First-principles data

Task: estimate the r²SCAN result for PtAgF6 [P-1].
Answer: elastic constant (C45) -1.9 GPa, elastic constant (C46) 5.8 GPa and elastic constant (C56) 6.5 GPa

Task: estimate the r2SCAN+rVV10 result for In3SbTe2 [Immm].
Answer: interband ε2 (3 eV) 16 and interband ε2 (5 eV) 5.9